First-principles data

Calculations on Mo2AlC in R3m with HSE06 yield a density of states within about 0.4 eV of the Fermi level of 0.405 states/eV per atom.

With HSE06+D3(BJ), we obtain for monoclinic VPt2S4Te2 in C2/m a largest spin moment on one atom of 1.779 μB.